Computed values

crystal  space group  theory  result
Rb2TiSb2S6  #147  DD-r2SCANH with spin-orbit coupling  theoretical band gap 1.84 eV
tetragonal lithium indium oxide  -  r2SCANh  atomic volume 10.8 Å³ per atom